DFT results

| compound | symmetry | method | total magnetic moment per atom [μ_B/atom] |
|---|---|---|---|
| Ba3Pt4Al2 | P-62m | vdW-DF3-opt2 | 0.00 |